When TiO2 in C2/m is calculated with r2SCAN, the ρ is 3.53 g cm⁻³ and the atomisation energy per atom is 6.75 eV/atom. In the lab, TiO2 (phase not stated) shows a cohesive energy of 1913 kJ/mol, or 6.609 eV per atom (standard enthalpy of atomisation at 298 K). In the lab, TiO2 (rutile, P42/mnm) shows a density of 4.25 g/cm³.
We ran PBEsol on Lu4InTe3 in P2/c and found that its ρ is 9.25 g cm⁻³, its decomposition energy (negative if stable) is 33 meV atom⁻¹ and its D(EF) is 0.32 per eV per atom.